Calculated properties

Compound	Symmetry	Case	Functional	Remark	Result	observed
hexagonal RbGeBi	No. 186	-	N12	-	min. optical phonon freq. at Γ (imag. as negative) 18.86 1/cm	-
tetragonal ZrTiFe₂Ir₂Ga₂	No. 115	-	MACE-MPA-0 (machine-learned potential)	-	E_f -0.5 eV per atom	-
monoclinic La₂TaNbO₈	No. 5	biaxial ε∥ = +0.8%, (100) plane	TASK	-	average electron effective mass 2.82 m0	-
tetragonal bismuth tetroxide	No. 136	-	r2SCAN	-	crystal density 8.657 g/cm^3; average nearest-neighbor distance 2.224 Å; cell parameter a 5.109 Å; c 3.542 Å; shortest Bi nearest-neighbor distance 2.224 Å	-
O1-nickel(IV) oxide	-	+1.6% [1-100] uniaxial strain	HSE06+D3	doubtful: two programs disagree under rVV10	c 4.563 Å	-
orthorhombic Ta₃W	No. 71	shear strain of +5.4% between the [100] and [010] directions	HSE06	-	electronic density of states near the Fermi level (within about 0.2 eV) 0.755 states/eV per atom; average band velocity magnitude at EF 5.484 10⁵ m/s; energy relative to the unstrained structure 10.21 meV per atom; stress in shear 3.295 GPa	-
monoclinic WMo₂S₂Se₄	No. 8	biaxial ε∥ = -1.2%, (001) plane	HSE06+D3	-	calculated Eg (direct) 1.973 eV; energy relative to the unstrained structure 2.425 meV per atom; half-trace of the in-plane stress tensor (compression negative) -1.591 GPa	-
chalcopyrite MgSiP2	I-42d	+1% uniaxial strain along [100]	HSE06	-	average electron effective mass 0.34 m0	-
tetragonal dicalcium germanate	No. 139	external pressure of 16 GPa	mTASK	-	calculated bandgap 6.1 eV	-
cubic BaCaHf₂O₆	No. 225	-	r2SCAN+rVV10	doubtful	directional harmonic mean hole mass ⟨1/mh*⟩⁻¹ 1.288 m0	-
rhombohedral Ca₂Co₃Cd	No. 166	parallel spin configuration	LDA	-	total magnetic moment per atom 0.6 Bohr magnetons per atom	-
C6H4BrNO2	P1	at 2 GPa	r2SCAN+rVV10	-	calculated Eg (direct) 3.387 eV	-
orthorhombic aluminium selenide	No. 33	-	SCAN	-	calculated Eg (direct) 1.518 eV	Al2Se3 (wurtzite, P63mc): band gap = 3.1 eV (298 K)
triclinic C₇H₁₆F₃NO₃S	No. 2	external pressure of 0.5 GPa	HSE06+D3	-	maximum first-shell S–neighbour separation r_max 1.439 Å; dilatation ΔV/V -4.454 %	-
VCrPt14	Imm2	-	r2SCAN	-	mean atomic volume 15 Å^3/atom	-
trigonal Sn₃Cd₃SSe₅	No. 156	-	PBEsol	-	average electron effective mass 0.21 m0	-